When LiBa3Sc2InAs2O5 (space group I-4m2) is calculated with PBEsol-1/2, the direct–fundamental bandgap difference ΔEg (PBEsol-1/2) is 0.00 eV. When chalcopyrite LiInTe2 is calculated with PBEsol-1/2, the direct–fundamental bandgap difference ΔEg (PBEsol-1/2) is 0.00 eV.